Simulation summary

antifluorite Li2Te (Fm-3m) was studied in DFT-HSE06, where its calculated direct band gap equals 4.04 eV and its calculated Eg^SOC equals 2.89 eV.

ordered TcGa0.5Al0.5Ge0.5Si0.5 (P4mm) was studied in HSEsol, where its ΔEf equals -0.6 eV atom⁻¹.

Ag2BaS4Si (I-42m) was studied in DFT-r2SCAN, where its magnetic moment equals 0.0 Bohr magnetons per atom.

Within DFT-r2SCAN, MgHf3N (magnesium hafnium nitride) (Pm-3m) is found to have a G of 67 GPa and an elastic modulus of 174 GPa.

Within DFT-r2SCAN, the (201) face of Ag3In8Ga intermetallic (C2) is found to have a specific surface energy of 0.6 J m-2.

Within DFT-r2SCAN, ordered Mg0.2Cd0.05Zn0.75Cu (R-3m) is found to have a magnetic moment of 0.0 Bohr magnetons per atom.

orthorhombic GeS (Pnma) was studied in r2SCAN+rVV10, where its ρ equals 4.12 g cm⁻³, its formation energy with respect to competing phases equals 20 meV/atom and its E_coh equals 3.85 eV atom⁻¹. Measurements on GeS (Pnma) find a density of 4.24 g/cm³ (orthorhombic) and a cohesive energy of 715 kJ/mol (heats of formation).

Within r2SCANh, of the electrons alone, at long wavelengths, Cs2Ge3Hf2O16Ta2 (Cmm2) is found to have a birefringence of 0.038 and a real part of the refractive index of 1.562.